Calculated properties

Calculations on Ta₂Cr₂C₃ (#12) with r2SCAN yield a largest atomic magnetic moment of 1.32 μB, a μ_0M_s of 0.00 T, an absolute value of the spin polarization at EF of 0.00 % and a magnetic energy difference ΔE = E_other − EFM (lowest-energy other order) of -55 meV per magnetic atom.
Calculations on Li₅Fe₃As₂O₁₀ (#1) with r2SCAN+U yield a largest atomic magnetic moment of 3.44 μB, a μ_0M_s of 0.00 T and a magnetic energy difference ΔE = E_other − EFM (lowest-energy other order) of -20 meV per magnetic atom.
With r2SCAN, we obtain for CaMnO₂ (#166) a largest atomic magnetic moment of 4.24 μB, a μ_0M_s of 0.00 T and a magnetic energy difference ΔE = E_other − EFM (lowest-energy other order) of -20 meV per magnetic atom.
With r2SCAN+rVV10, we obtain for ZrCoGe2 (P4/nmm) a largest atomic magnetic moment of 0.86 μB, a μ_0M_s of 0.00 T, an absolute value of the spin polarization at EF of 0.00 % and a magnetic energy difference ΔE = E_other − EFM (lowest-energy other order) of -9 meV per magnetic atom.